DFT results

HSE06 gives Au on Ti's site in tetragonal SrTiO3 [I4/mcm] (charge -2, spin 1/2, about C1 symmetry, nucleus: Ti with 6 O at 1.84 to 2.09 Å, 3.92 Å from the atom with the most spin) (remark: hardly checked against measurements for such a metal; this charge is never the stable one; some of the distortion may be the host's own) an isotropic HFCC of titanium-47 of -6.86 MHz and an axial component of the ⁴⁷Ti hyperfine tensor, (A∥ − a_iso)/2 of -1.41 MHz.
DD-PBE0 on HSE06 geometries gives a Mn-for-Ti substitution in rutile TiO2 [P42/mnm, tetragonal] (charge -2, spin 5/2, about D2h symmetry, nucleus: Ti with 6 O at 1.87 to 1.99 Å, 3.56 Å from the atom with the most spin, mean of 4 alike) (remark: hardly checked against measurements for such a metal) an isotropic HFCC of titanium-47 of 0.36 MHz and an axial component of the ⁴⁷Ti hyperfine tensor, (A∥ − a_iso)/2 of -0.15 MHz.
DD-PBE0 on HSE06 geometries predicts that a Ti-for-Hf substitution complexed with a Si-for-Hf substitution in HfO2 [Pca21, orthorhombic] (charge +1, spin 1/2, about C1 symmetry, nucleus: Ti with 6 O at 1.84 to 2.24 Å, part of the defect, 5.13 Å from the atom with the most spin) (remark: transition-metal guests' couplings missed their lab check; a lower, rearranged state exists; the electron may be partly the host's own) has an isotropic HFCC of titanium-47 of 0.01 MHz and an axial component of the ⁴⁷Ti hyperfine tensor, (A∥ − a_iso)/2 of -0.04 MHz.
DD-PBE0 on HSE06 geometries predicts that H at an interstitial site complexed with a Ti-for-Al substitution in wurtzite AlN [P63mc, hexagonal] (charge -2, spin 1, about Cs symmetry, nucleus: Ti with 1 H at 1.76 Å and 4 N at 2.11 to 2.19 Å, part of the defect and with the most spin) (remark: transition-metal guests' couplings missed their lab check; much of the isotropic part may be the PAW potential's error; the orbital term is left out, and may be large) has an isotropic HFCC of titanium-47 of 30.1 MHz.
DD-PBE0 on HSE06 geometries predicts that a Ti-for-Zr substitution complexed with a N-for-O substitution in monoclinic ZrO2 (charge 0, spin 1/2, on the O site with 3 Zr at a mean 2.09 Å, about C1 symmetry, nucleus: Ti with 6 O at 1.86 to 2.35 Å and 1 N at 1.96 Å, part of the defect, 1.96 Å from the atom with the most spin) (remark: transition-metal guests' couplings missed their lab check; this charge is never the stable one; much of the isotropic part may be the PAW potential's error; the orbital term is left out, and may be large) has an isotropic HFCC of titanium-47 of 4.11 MHz.